First-principles data

Eliashberg theory (on r²SCAN's linear response, with PBEsol's spin-orbit correction) gives Cu3TiTe4 (P-43m) (spin-orbit: if heavy) a ξ_clean of 132 nm and an electron–phonon coupling constant times mean square phonon energy (r2SCAN, including any spin–orbit correction) of 159 meV². Eliashberg theory (on r²SCAN's linear response, with PBEsol's spin-orbit correction) gives P3Pt (Im-3) (spin-orbit: if heavy) a ξ_clean of 36 nm, a relative spread of the superconducting gap over the Fermi surface (r2SCAN, with any SOC correction) of 34 % and an electron–phonon coupling constant times mean square phonon energy (r2SCAN, including any spin–orbit correction) of 870 meV². Eliashberg theory (on r²SCAN's linear response, with PBEsol's spin-orbit correction) predicts that ReZr8 (R-3) (spin-orbit: if heavy) has a ξ_clean of 12 nm, a relative spread of the superconducting gap over the Fermi surface (r2SCAN, with any SOC correction) of 21 % and an electron–phonon coupling constant times mean square phonon energy (r2SCAN, including any spin–orbit correction) of 206 meV². Eliashberg theory (on r²SCAN's linear response, with PBEsol's spin-orbit correction) gives HfMoNb4Ti2 (R-3m) (spin-orbit: if heavy) a ξ_clean of 9 nm, a relative spread of the superconducting gap over the Fermi surface (r2SCAN, with any SOC correction) of 22 % and an electron–phonon coupling constant times mean square phonon energy (r2SCAN, including any spin–orbit correction) of 384 meV². Eliashberg theory (on r²SCAN's linear response, with PBEsol's spin-orbit correction) gives TaV2 Laves phase (Fd-3m) (spin-orbit: if heavy) a ξ_clean of 12 nm, a relative spread of the superconducting gap over the Fermi surface (r2SCAN, with any SOC correction) of 39 % and an electron–phonon coupling constant times mean square phonon energy (r2SCAN, including any spin–orbit correction) of 483 meV². Eliashberg theory (on r²SCAN's linear response, with PBEsol's spin-orbit correction) gives TaNb2Sn (P-4m2) a ξ_clean of 5 nm, an electron–phonon coupling constant times mean square phonon energy (r2SCAN, including any spin–orbit correction) of 356 meV² and a logarithmic average phonon frequency ω_log in r2SCAN, including any spin-orbit correction of 11.5 meV.